DFT results

Formula  Symmetry  System  Theory  Result
orthorhombic C$_3$H$_{20}$N$_4$O$_{10}$  Fmm2  -  PBEsol+D3  hole mass (harmonic mean over directions) 5.023 m_e
tetragonal GaAlCo$_2$Ta$_8$  P422  -2% biaxial strain in the (001) plane  PET-OMat-S (machine-learned potential)  energy relative to the unstrained cell 14.49 meV/atom; mean in-plane stress, positive in tension -7.353 GPa